First-principles data

We ran r2SCAN+rVV10 on the reaction Si-H* + InMe3 → Si-InMe2* + CH4 (ligand exchange on a hydrogen-ended surface) on H-passivated Si(111) with a single H on every outermost Si atom (calculated in a cell of 1.15 square nanometers) (remark: not checked against measurements) and found that its E_ads before reaction (negative = bound) is -0.41 eV, its reaction energy from separated reactants to separated products is -1.23 eV, its ΔE_rxn from separated reactants to products still adsorbed on the surface is -1.42 eV and its desorption energy E_des of the gaseous product is 0.19 eV.